First-principles data

With r2SCAN+rVV10, we obtain for a three-coordinated Si dangling-bond site (all three neighbours O) near the interface of SiO$_2$ on a Si(001) substrate, interface model 2 (2.6 Å into the amorphous SiO2 from interface 1, total charge 0, reaction: Si• + H2 → Si-H + H) (remark: one path at one site in one model; the reactants have a lower arrangement; the products have a lower arrangement; the same calculation in HSE06 missed its lab check) a reaction energy (final less initial state) of 0.17 eV.
With HISS, we obtain for a Ge3≡Ge• dangling bond near the GeO$_2$/Ge(001) interface (1.5 Å into the Ge from interface 2, total charge 0, reaction: Ge• + H2O → Ge-OH + H) (remark: one path at one site in one model; the released atom ends up bonded, not free; an end point may not be fully relaxed; the path dips below its end; not checked against measurements) a reaction energy (final less initial state) of 1.04 eV.
With r2SCAN+rVV10, we obtain for an O vacancy near the interface of Si4O5N2 on Si(001) (1.9 Å into the amorphous Si4O5N2 from interface 1, total charge 0, reaction: among the atoms of Si-Si + H2O, a step that breaks Si-Si and O-H and forms Si-H and Si-H) (remark: one path at one site in one model; not checked against measurements) a reaction energy (final less initial state) of 0.16 eV.
With DFT-r2SCAN, we obtain for N_2O≡Si dangling bond near the Si(001)/Si$_2$N$_2$O interface (3.5 Å into the amorphous Si2N2O from interface 1, total charge +1, reaction: among the atoms of Si-H + H on an anion, a step that breaks O-H and forms H-H) (remark: one path at one site in one model; the H2 is bound to the site; the end was held apart, and is no minimum; not checked against measurements) a reaction energy (final less initial state) of 0.61 eV.